Calculated properties

HfB₁₂ (001) [Fm-3m], 3.7 Å film by TM → work function φ 6.0 eV
KCuO2 [Cmcm], (100) surface, 6.7 Å film by r2SCAN → EA 3.6 eV
Y2IrNiAl [Imm2], (100) surface, 8.3 Å film by vdW-DF2 (remark: doubtful: it includes the strain energy of another functional's geometry) → specific surface energy 1.2 J/m2
Hg5SeTe4 [Cm], (010) surface, 6.8 Å film by PBEsol → EA 4.2 eV